Simulation summary

trigonal BiIn4 [P-3m1]; TM; density of states within about 0.2 eV of the Fermi level 0.435 states/eV per atom
monoclinic NiHf2Si2 [C2/m], (001) biaxial strain, ε = -2.4%; AM05; density of states within about 0.2 eV of the Fermi level 0.504 states/eV per atom
orthorhombic Cu5Mo [Cmmm], in the MoNi5 lattice; r2SCAN; density of states within about 0.2 eV of the Fermi level 0.842 states/eV per atom
tetragonal SnAlSc6 [P4/mmm], +1.5% [001]/[100] shear strain; r²SCAN+SOC; density of states within about 0.2 eV of the Fermi level 1.695 states/eV per atom; energy relative to the unstrained cell 0.797 meV/atom; shear stress 0.758 GPa
tetragonal Al3Fe2Ru [P4/mmm]; MVS; density of states within about 0.2 eV of the Fermi level 0.891 states/eV per atom; spin polarisation near the Fermi level -48.80 %; largest spin moment on one atom 2.257 μB
trigonal Hf6CN2 [P-31m], (10-10) biaxial strain, ε = -1.5%; WC; density of states within about 0.2 eV of the Fermi level 0.855 states/eV per atom
tetragonal ordered Fe2CoSi0.5Ge0.5 [P-4m2], +6.75% [001]/[100] shear strain; r2SCAN; density of states within about 0.2 eV of the Fermi level 0.609 states/eV per atom; spin polarisation near the Fermi level -29.64 %; largest spin moment on one atom 2.823 μB; energy relative to the unstrained cell 23.87 meV/atom; shear stress 10.18 GPa
cubic PbPt7 [Fm-3m]; PBEsol (remark: doubtful: the average over energy may be far from the value at the Fermi level itself, and can even change the other way); density of states within about 0.2 eV of the Fermi level 1.143 states/eV per atom
orthorhombic SnCuNi2 [Amm2]; r2SCAN; density of states within about 0.2 eV of the Fermi level 0.596 states/eV per atom
tetragonal Al3Zn5La2 [P-4m2], under 3 GPa pressure; r²SCAN+SOC (remark: doubtful); density of states within about 0.2 eV of the Fermi level 0.362 states/eV per atom
chromium ditelluride, freestanding sheet; LDA; density of states within about 0.2 eV of the Fermi level 0.778 states/eV per atom; spin polarisation near the Fermi level 74.58 %; largest spin moment on one atom 2.275 μB
tetragonal Ga3PtCo2 [P4/mmm], in the Ru2PtGa3 lattice; LDA; density of states within about 0.2 eV of the Fermi level 0.572 states/eV per atom; spin polarisation near the Fermi level 18.26 %; largest spin moment on one atom 0.578 μB